DFT results

Formula	Space group	Case	Theory	Remark	Result
NbW2Mo3	No. 65	(100)-oriented surface, 9.0 Å thick film	r2SCAN	-	average DOS within approximately ±0.2 eV of the Fermi level 0.678 states/eV per atom
MgPd3Cu2	No. 164	(10-10)-oriented surface, 3.7 Å thick film	LDA	doubtful	average DOS within approximately ±0.2 eV of the Fermi level 0.362 states/eV per atom
YbRu2Ge2	No. 139	(100)-oriented surface, 8.4 Å thick film	r²SCAN-L	doubtful	average DOS within approximately ±0.2 eV of the Fermi level 0.522 states/eV per atom
Sc3SiTe2	No. 12	(010)-oriented surface, 18.0 Å thick film	HSE12	-	average DOS within approximately ±0.2 eV of the Fermi level 0.315 states/eV per atom
Zr2Nb2C3	No. 166	-	PBEsol	-	average DOS within approximately ±0.2 eV of the Fermi level 0.585 states/eV per atom; modulus of rigidity (Hill average) 90.50 GPa; polycrystalline Young's modulus (Hill) 236.5 GPa; C11 391.1 GPa; C12 97.69 GPa; C13 134.1 GPa
Mg2Au3Cu	No. 65	(010)-oriented surface, 13.4 Å thick film	MS-B86bl	-	average DOS within approximately ±0.2 eV of the Fermi level 0.319 states/eV per atom
Ti2RuCoSi2	No. 31	(100)-oriented surface, 5.7 Å thick film	BEEF-vdW	-	average DOS within approximately ±0.2 eV of the Fermi level 0.530 states/eV per atom
La2Pd2Te	No. 127	(100)-oriented surface, 7.8 Å thick film	PBEsol	-	average DOS within approximately ±0.2 eV of the Fermi level 0.649 states/eV per atom